Computed values

Compound; System; Theory; Remark; E_ad (negative values indicate attraction to the surface) [eV]
Hf(MeCp)2Me(OMe) adsorbed on Ru(0001), with a full layer of H in fcc hollows; associative (non-dissociative) adsorption at 0.63 nm⁻²; vdW-DF2; not checked against measurements; -0.67